{"formula": "aluminum (Al)", "sg": "#225", "case": "in biaxial tension in (100), equal strains in the plane, free along its normal", "xc": "r2SCAN", "d(Al–Al) of the most stretched bond at a biaxial strain of 0% [Å]": 2.820, "d(Al–Al) of the most stretched bond at a biaxial strain of 0.8% [Å]": 2.843, "d(Al–Al) of the most stretched bond at a biaxial strain of 2% [Å]": 2.876, "d(Al–Al) of the most stretched bond at a biaxial strain of 4% [Å]": 2.933, "d(Al–Al) of the most stretched bond at a biaxial strain of 6% [Å]": 2.989, "d(Al–Al) of the most stretched bond at a biaxial strain of 8% [Å]": 3.046}